First-principles data

optPBE-vdW predicts that Ag9Li (Pmmm) has a ΔH_f of -0.05 eV per atom.
GGA-PBEsol predicts that LaLiCdAs2 (P3m1) ((0001) plane strained biaxially by +1.5%, remaining dimensions unchanged) has a m_h* (harmonic average over directions) of 0.229 m₀, a strain-induced change in total energy of 4.489 meV per atom and an average in-plane stress (σ_xx + σ_yy)/2 (tensile > 0) of 2.056 GPa.
PBEsol+D3 predicts that CaAl2 (R-3m) (remark: doubtful: it relaxed to a cell whose proportions differ from the given one's by over 8%) has a density of states within about 0.2 eV of the Fermi energy of 0.548 states/eV per atom and a ⟨v_F⟩ of 6.433 10⁵ m/s.
rVV10 gives Al3GaGe4Se4 (R-3m) a ΔH_f of -0.46 eV per atom.
rVV10 predicts that HfMoSe3Te (P3m1) has a ΔH_f of -0.70 eV per atom.
GGA-PBEsol gives Li4LuSc3Te8 (C2/m) a CBM effective mass of 0.33 m₀.
GGA-PBEsol gives Ag6Ge2O7 (P21) (uniaxial [001] strain of +2%, laterally clamped) a strain-induced change in total energy of 1.429 meV per atom and a σ_uniaxial (tensile > 0) of 1.552 GPa.
HSE gives V2ZrPd4Ge2Si2 (Immm) (remark: doubtful) a cell volume per atom of 15.5 Å3/atom.
PBEsol+D3 predicts that CO2 (P42/mnm) has a wavenumber of the lowest-lying optical phonon at the Brillouin zone centre (negative if imaginary) of 93.31 cm-1.
GGA-PBEsol predicts that V5CoSi2 (P-4m2) (under uniaxial strain of +1.2% in the [110] direction) has a density of states within about 0.2 eV of the Fermi energy of 0.766 states/eV per atom, a strain-induced change in total energy of 1.655 meV per atom and a σ_uniaxial (tensile > 0) of 3.747 GPa.
HSE06+D3 gives C20F14N4 (P-1) (at p = 3 GPa) a computed smallest direct gap of 2.490 eV.
GGA-PBEsol predicts that RhCo5Ir3 (Imm2) (remark: doubtful) has a density of states within about 0.2 eV of the Fermi energy of 1.349 states/eV per atom, a spin polarisation near the Fermi level of 0.07 % and a highest spin moment of any atom of 0.952 μB.